a-InGaZnO4 (cooling rate 270 K/ps), Ga atom (neighbours O at 1.81, 1.83, 1.89 and 1.93 Å; H at 2.04 Å; nearest metal Zn at 3.13 Å; 2.04 Å from the defect) at interstitial H (charge 0; as H on metal; nearest metals Zn at 1.8 Å, Ga at 2.0 Å, Zn at 2.7 Å, In at 3.1 Å and Ga at 3.1 Å)
functional: LAK on r2SCAN geometries
remark: a learned potential made the glass; the structure isn't a minimum in HSE06; the isotropic part lacks core polarization; this form is never the stable one in HSE06
a_iso for ⁶⁹Ga: -142 MHz
⁶⁹Ga principal HFCC (smallest in magnitude): -131 MHz
⁶⁹Ga hyperfine principal value (intermediate in magnitude): -144 MHz
⁶⁹Ga HFC tensor principal value of greatest magnitude: -150 MHz

amorphous Ga-Zn oxide (Ga:Zn = 5:1), Ga atom (neighbours O at 1.85, 1.87, 1.88 and 1.89 Å; nearest metal Ga at 2.89 Å; 3.44 Å from the defect) at an O vacancy (charge +1; the missing O was bonded to 3 Ga; nearest metals Ga at 1.8 Å, Ga at 1.9 Å, Ga at 2.5 Å, Zn at 3.1 Å and Ga at 3.4 Å)
functional: HSE06 on r2SCAN geometries
remark: not checked against measurements; a learned potential made the glass; this method's Ga and In couplings were 30 to 70% too small in two measured radicals; the isotropic part lacks core polarization; this form is never the stable one in HSE06
a_iso for ⁶⁹Ga: 84.0 MHz
⁶⁹Ga principal HFCC (smallest in magnitude): 81.0 MHz
⁶⁹Ga hyperfine principal value (intermediate in magnitude): 82.0 MHz
⁶⁹Ga HFC tensor principal value of greatest magnitude: 88.0 MHz

amorphous In-Ga-O with In:Ga = 1:2, Ga atom (neighbours O at 1.79, 1.83 and 1.88 Å; nearest metal Ga at 2.85 Å; 1.74 Å from the defect) at an O vacancy (charge +1; the missing O was bonded to 2 Ga; nearest metals Ga at 1.7 Å, Ga at 1.9 Å, Ga at 2.6 Å, In at 3.3 Å and In at 3.6 Å)
functional: r2SCAN
remark: not checked against measurements; a learned potential made the glass; this method's Ga and In couplings were 30 to 70% too small in two measured radicals; the isotropic part lacks core polarization; this form is never the stable one in HSE06
a_iso for ⁶⁹Ga: 668 MHz
⁶⁹Ga principal HFCC (smallest in magnitude): 612 MHz
⁶⁹Ga hyperfine principal value (intermediate in magnitude): 619 MHz
⁶⁹Ga HFC tensor principal value of greatest magnitude: 772 MHz

amorphous phase of In-Ga-Zn-O with 1:4:1 cation stoichiometry, Ga atom (neighbours O at 1.81, 1.83 and 1.88 Å; nearest metal Zn at 2.96 Å; 2.09 Å from the defect) with the most spin in its sphere at interstitial H (charge 0; as a hydroxyl; nearest metals Ga at 2.1 Å, Ga at 2.4 Å, Zn at 2.4 Å, Ga at 2.6 Å and Ga at 3.3 Å)
functional: r2SCAN
remark: not checked against measurements; a learned potential made the glass; it may ionize in a larger cell; this method's Ga and In couplings were 30 to 70% too small in two measured radicals; the isotropic part lacks core polarization; this form is never the stable one in HSE06
a_iso for ⁶⁹Ga: 2059 MHz
⁶⁹Ga principal HFCC (smallest in magnitude): 1983 MHz
⁶⁹Ga hyperfine principal value (intermediate in magnitude): 1987 MHz
⁶⁹Ga HFC tensor principal value of greatest magnitude: 2207 MHz

amorphous form of Ga2O3, Ga atom (neighbours O at 1.80, 1.82, 1.83 and 1.85 Å; nearest metal Ga at 3.01 Å; 4.52 Å from the defect) at interstitial H (charge 0; as unbonded H; nearest metals Ga at 2.4 Å, Ga at 2.7 Å, Ga at 2.8 Å, Ga at 2.9 Å and Ga at 3.0 Å)
functional: HSE06 on r2SCAN geometries
remark: a learned potential made the glass; this method's Ga and In couplings were 30 to 70% too small in two measured radicals; the isotropic part lacks core polarization; this form is never the stable one in HSE06
a_iso for ⁶⁹Ga: 11.9 MHz
⁶⁹Ga principal HFCC (smallest in magnitude): 10.6 MHz
⁶⁹Ga hyperfine principal value (intermediate in magnitude): 10.7 MHz
⁶⁹Ga HFC tensor principal value of greatest magnitude: 14.6 MHz

amorphous phase of In-Ga-Zn-O with 2:3:1 cation stoichiometry, Ga atom (neighbours O at 1.87, 1.89 and 1.91 Å; nearest metal Ga at 3.12 Å; 1.83 Å from the defect) with the most spin in its sphere at an O vacancy (charge +1; the missing O was bonded to 2 In and 2 Ga; nearest metals Ga at 1.8 Å, Ga at 2.1 Å, In at 2.2 Å, In at 2.5 Å and Zn at 3.3 Å)
functional: HSE06 on r2SCAN geometries
remark: not checked against measurements; a learned potential made the glass; this method's Ga and In couplings were 30 to 70% too small in two measured radicals; the isotropic part lacks core polarization; this form is never the stable one in HSE06
a_iso for ⁶⁹Ga: 2285 MHz
⁶⁹Ga principal HFCC (smallest in magnitude): 2226 MHz
⁶⁹Ga hyperfine principal value (intermediate in magnitude): 2230 MHz
⁶⁹Ga HFC tensor principal value of greatest magnitude: 2399 MHz

amorphous phase of In-Ga-Zn-O with 1:3:6 cation stoichiometry, Ga atom (neighbours O at 1.84, 1.86 and 1.90 Å; nearest metal Zn at 2.68 Å; 3.86 Å from the defect) with the most spin in its sphere at an O vacancy holding one H (charge 0; as H on metal; the missing O was bonded to 1 Ga and 3 Zn; nearest metals Ga at 1.8 Å, Zn at 2.0 Å, Zn at 2.0 Å, Zn at 2.6 Å and In at 3.3 Å)
functional: r2SCAN
remark: not checked against measurements; a learned potential made the glass; this method's Ga and In couplings were 30 to 70% too small in two measured radicals; the isotropic part lacks core polarization; this form is never the stable one in HSE06
a_iso for ⁶⁹Ga: 2127 MHz
⁶⁹Ga principal HFCC (smallest in magnitude): 2055 MHz
⁶⁹Ga hyperfine principal value (intermediate in magnitude): 2057 MHz
⁶⁹Ga HFC tensor principal value of greatest magnitude: 2269 MHz

amorphous phase of In-Ga-Zn-O with 1:3:2 cation stoichiometry, Ga atom (neighbours O at 1.78, 1.84, 1.84 and 1.95 Å; nearest metal Zn at 2.95 Å; 4.88 Å from the defect) at an O vacancy (charge +1; the missing O was bonded to 1 In and 2 Ga; nearest metals Ga at 1.8 Å, Ga at 1.9 Å, In at 2.7 Å, Zn at 3.4 Å and In at 3.5 Å)
functional: LAK on r2SCAN geometries
remark: not checked against measurements; a learned potential made the glass; the isotropic part lacks core polarization; this form is never the stable one in HSE06
a_iso for ⁶⁹Ga: 22.4 MHz
⁶⁹Ga principal HFCC (smallest in magnitude): 19.0 MHz
⁶⁹Ga hyperfine principal value (intermediate in magnitude): 19.6 MHz
⁶⁹Ga HFC tensor principal value of greatest magnitude: 28.4 MHz

amorphous phase of In-Ga-Zn-O with 1:1:2 cation stoichiometry, Ga atom (neighbours O at 1.83, 1.84 and 1.87 Å; nearest metal Zn at 2.95 Å; 1.78 Å from the defect) with the most spin in its sphere at an O vacancy (charge +1; the missing O was bonded to 1 Ga and 2 Zn; nearest metals Ga at 1.8 Å, Zn at 2.0 Å, Zn at 2.4 Å, Zn at 3.5 Å and Zn at 3.7 Å)
functional: LAK on r2SCAN geometries
remark: not checked against measurements; a learned potential made the glass; the isotropic part lacks core polarization; this form is never the stable one in HSE06
a_iso for ⁶⁹Ga: 1450 MHz
⁶⁹Ga principal HFCC (smallest in magnitude): 1387 MHz
⁶⁹Ga hyperfine principal value (intermediate in magnitude): 1391 MHz
⁶⁹Ga HFC tensor principal value of greatest magnitude: 1572 MHz

amorphous Ga-Zn-O with Ga:Zn = 1:1, Ga atom (neighbours O at 1.82, 1.83 and 1.92 Å; nearest metal Ga at 3.11 Å; 1.88 Å from the defect) with the most spin in its sphere at an O vacancy (charge +1; the missing O was bonded to 2 Ga and 1 Zn; nearest metals Ga at 1.9 Å, Ga at 1.9 Å, Ga at 3.5 Å, Ga at 3.6 Å and Zn at 3.6 Å)
functional: r2SCAN
remark: not checked against measurements; a learned potential made the glass; the structure isn't a minimum in HSE06; this method's Ga and In couplings were 30 to 70% too small in two measured radicals; the isotropic part lacks core polarization; this form is never the stable one in HSE06
a_iso for ⁶⁹Ga: 1542 MHz
⁶⁹Ga principal HFCC (smallest in magnitude): 1479 MHz
⁶⁹Ga hyperfine principal value (intermediate in magnitude): 1480 MHz
⁶⁹Ga HFC tensor principal value of greatest magnitude: 1666 MHz

amorphous Ga-Zn oxide (Ga:Zn = 1:5), Ga atom (neighbours O at 1.80, 1.84, 1.89 and 1.89 Å; nearest metal Zn at 2.65 Å; 3.98 Å from the defect) at an O vacancy holding one H (charge 0; as H on metal; the missing O was bonded to 4 Zn; nearest metals Zn at 1.8 Å, Zn at 1.8 Å, Zn at 2.2 Å, Zn at 2.7 Å and Zn at 3.3 Å)
functional: LAK on r2SCAN geometries
remark: not checked against measurements; a learned potential made the glass; it may ionize in a larger cell; the isotropic part lacks core polarization; this form is never the stable one in HSE06
a_iso for ⁶⁹Ga: 98.0 MHz
⁶⁹Ga principal HFCC (smallest in magnitude): 95.0 MHz
⁶⁹Ga hyperfine principal value (intermediate in magnitude): 95.0 MHz
⁶⁹Ga HFC tensor principal value of greatest magnitude: 104 MHz

amorphous Ga-Zn-O with Ga:Zn = 2:1, Ga atom (neighbours O at 1.84, 1.90 and 1.91 Å; nearest metal Ga at 2.82 Å; 1.92 Å from the defect) with the most spin in its sphere at an O vacancy holding one H (charge 0; as H on metal; the missing O was bonded to 3 Ga; nearest metals Ga at 1.7 Å, Ga at 1.9 Å, Ga at 2.2 Å, Zn at 3.1 Å and Ga at 3.1 Å)
functional: LAK on r2SCAN geometries
remark: not checked against measurements; a learned potential made the glass; the isotropic part lacks core polarization; this form is never the stable one in HSE06
a_iso for ⁶⁹Ga: 2590 MHz
⁶⁹Ga principal HFCC (smallest in magnitude): 2516 MHz
⁶⁹Ga hyperfine principal value (intermediate in magnitude): 2517 MHz
⁶⁹Ga HFC tensor principal value of greatest magnitude: 2735 MHz

amorphous Ga-Zn-O with Ga:Zn = 1:2, Ga atom (neighbours O at 1.78, 1.86 and 1.87 Å; nearest metal Ga at 2.88 Å; 1.71 Å from the defect) with the most spin in its sphere at an O vacancy (charge +1; the missing O was bonded to 2 Ga and 1 Zn; nearest metals Ga at 1.7 Å, Ga at 1.7 Å, Zn at 2.2 Å, Zn at 2.7 Å and Zn at 3.6 Å)
functional: r2SCAN
remark: not checked against measurements; a learned potential made the glass; this method's Ga and In couplings were 30 to 70% too small in two measured radicals; the isotropic part lacks core polarization; this form is never the stable one in HSE06
a_iso for ⁶⁹Ga: 816 MHz
⁶⁹Ga principal HFCC (smallest in magnitude): 758 MHz
⁶⁹Ga hyperfine principal value (intermediate in magnitude): 763 MHz
⁶⁹Ga HFC tensor principal value of greatest magnitude: 926 MHz

amorphous In-Ga-O with In:Ga = 1:5, metal with the most spin at interstitial H (charge 0; with a neutral H atom or a hole on O)
functional: HSE06 on r2SCAN geometries
remark: not checked against measurements; a learned potential made the glass; this method's Ga and In couplings were 30 to 70% too small in two measured radicals; the isotropic part lacks core polarization; such forms are almost never the stable ones; most sites aren't minima in HSE06
isotropic ⁶⁹Ga hyperfine coupling (mean over 5 sites where that is Ga): -84.0 MHz
isotropic ⁶⁹Ga hyperfine coupling (lowest of 5 sites where that is Ga): -123 MHz
isotropic ⁶⁹Ga hyperfine coupling (highest of 5 sites where that is Ga): 14.0 MHz
scatter (1σ) of the isotropic ⁶⁹Ga hyperfine coupling (over 5 sites where that is Ga): 57.0 MHz

amorphous phase of In-Ga-Zn-O with 1:2:1 cation stoichiometry, Ga atom (neighbours O at 1.83, 1.84, 1.89 and 1.92 Å; nearest metal Ga at 2.73 Å; 2.02 Å from the defect) at an O vacancy (charge +1; the missing O was bonded to 1 In and 2 Ga; nearest metals In at 1.7 Å, Ga at 2.0 Å, Ga at 2.0 Å, Ga at 3.6 Å and Ga at 3.8 Å)
functional: HSE06 on r2SCAN geometries
remark: not checked against measurements; a learned potential made the glass; this method's Ga and In couplings were 30 to 70% too small in two measured radicals; the isotropic part lacks core polarization; this form is never the stable one in HSE06
a_iso for ⁶⁹Ga: 50.7 MHz
⁶⁹Ga principal HFCC (smallest in magnitude): 42.2 MHz
⁶⁹Ga hyperfine principal value (intermediate in magnitude): 44.6 MHz
⁶⁹Ga HFC tensor principal value of greatest magnitude: 65.3 MHz

amorphous phase of In-Ga-Zn-O with 3:2:1 cation stoichiometry, Ga atom (neighbours O at 1.80, 1.85 and 1.88 Å; nearest metal Ga at 2.73 Å; 1.9 Å from the defect) at an O vacancy (charge +1; the missing O was bonded to 2 In and 2 Ga; nearest metals Ga at 1.8 Å, Ga at 1.9 Å, In at 2.2 Å, In at 2.4 Å and Ga at 3.5 Å)
functional: HSE06 on r2SCAN geometries
remark: not checked against measurements; a learned potential made the glass; this method's Ga and In couplings were 30 to 70% too small in two measured radicals; the isotropic part lacks core polarization; this form is never the stable one in HSE06
a_iso for ⁶⁹Ga: 486 MHz
⁶⁹Ga principal HFCC (smallest in magnitude): 433 MHz
⁶⁹Ga hyperfine principal value (intermediate in magnitude): 442 MHz
⁶⁹Ga HFC tensor principal value of greatest magnitude: 584 MHz